## Au₂HfSSe₂ [C2/m]
DFT (r2SCAN) results
mean distance d_avg of the 7 nearest atoms from the Au site: 2.861 angstrom